Crystal  Space group  Functional  Remark  ΔEf [eV/atom]  experiment
scandium bismuth telluride (ScBiTe)  P4/nmm  PET-OMAD-S (machine-learned potential)  -  -0.79  -
calcium nickel nitride (Ca3NiN3)  Cmcm  AM05  doubtful: it includes the strain energy of another functional's geometry  -0.77  -
Hf4Mo  C2/m  vdW-DF-cx  doubtful: it includes the strain energy of another functional's geometry  0.04  -
WGe2  I4/mmm  SCAN  doubtful: it includes the strain energy of another functional's geometry  0.06  -
U2NBiTe2  P-4m2  SOGGA  doubtful: it includes the strain energy of another functional's geometry  0.12  -
scandium palladium silicide (ScPd6Si2)  P-62m  PBEsol  -  -0.67  -
NaCl-type HgSe  -  PBEsol  -  -0.12  HgSe (α, F-43m): formation enthalpy = -57 kJ/mol (298.15 K, evaluated from vapour pressure, emf and solubility data)
Fe5Co6Ga  Cmmm  PBEsol  -  -0.09  -